A-type La2O3, complex formed by a substitutional nitrogen impurity at the oxygen site and an oxygen monovacancy, defect charge -1, sites: O (6 × La at 2.73 Å) and O (4 × La at 2.37–2.45 Å) by r2SCAN (remark: such values missed their lab check, which had only other elements) -> La 3d ΔBE (initial state, defective minus perfect crystal, 2-atom average at 2.0 Å from the defect center) -0.49 eV, defect-induced change in the 3d binding energy of one lanthanum atom 2.9 Å from the center of the defect (initial-state model, relative to the perfect crystal) -0.17 eV, defect-induced change in the 3d binding energy of one lanthanum atom 3.4 Å from the center of the defect (initial-state model, relative to the perfect crystal) -0.36 eV, defect-induced change in the 3d binding energy of one lanthanum atom 3.5 Å from the center of the defect (initial-state model, relative to the perfect crystal) -0.25 eV, defect-induced change in the 3d binding energy of one lanthanum atom 3.7 Å from the center of the defect (initial-state model, relative to the perfect crystal) -0.32 eV, La 3d ΔBE (initial state, defective minus perfect crystal, 2-atom average at 4.0 Å from the defect center) -0.22 eV